r2SCAN gives CuNi2La5 in I4/mcm, tetragonal a resistivity times mean free path along worst axis of 25.5 ×10⁻¹⁶ Ω m² and a spin polarisation of current of -1 %.